(0001) surface of ruthenium with one adatom, added Ru atom (originally bonded to 3 Ru) carrying 2 CO, surface unit cell of 1.57 nm²
functional: r²SCAN+rVV10
remark: a state may be metastable; its electronic state is in doubt
q_Bader(Ru): 0.37 e
total Bader charge of the ligands: -0.44 e
outward atomic displacement of Ru: 0.23 Å
shortest bond length between the Ru atom and the surface: 2.42 Å
CN of Ru to the surface (remaining bonds, excluding ligands): 3

hexagonal La2O3, interstitial ruthenium
functional: DFT (r2SCAN)
remark: this charge state isn't settled
ruthenium Bader net charge at a total defect charge of +4: 1.56 e